Calculated properties

Formula & Case & Theory & Remark & Peak total electron-impact ionization cross section [Å²] & Electron energy at the peak of the ionization cross section [eV] \\
\hline
gaseous LaS & name: lanthanum monosulfide & binary-encounter-Bethe (BEB) theory on G0W0 levels//ωB97X-D3(BJ) & not checked against measurements & 13.4 & 46 \\
gaseous HfH2Cl2 & name: dichlorodihydridohafnium & binary-encounter-Bethe (BEB) theory on G0W0 levels//ωB97X-D3(BJ) & not checked against measurements & 11.9 & 67 \\